CoPt2 (Immm) by DFT-HSE06 (remark: without LO-TO splitting) => top zone-centre optical mode 213 cm⁻¹
Mo3Rh2Co (P-6m2) by PET-OMat-S (machine-learned potential) (remark: without LO-TO splitting) => top zone-centre optical mode 240 cm⁻¹
half-Heusler LuNiSb (F-43m), at 12 GPa by DFT-r2SCAN => computed band gap 0.36 eV
SrMgAu5 (I-4m2) by DFT-PBEsol => resistivity ρ at 300 K 18.3 μΩ cm